{"compound": "V₂Mn", "space_group": "P3̄m1", "method": "LDA", "remark": "doubtful: it includes the strain energy of another functional's geometry", "E_f [eV/atom]": -0.15}
{"compound": "ordered Sn₀.₂₅Ge₀.₇₅Sb", "space_group": "P3̄m1", "method": "PBE", "E_f [eV/atom]": 0.14}